Calculated properties

We ran DFT (PBEsol) on a (100)-oriented surface of orthorhombic Ta₂CN (space group Imm2, No. 44) (film thickness 4.5 Å) and found that its computed band gap is 0.00 eV.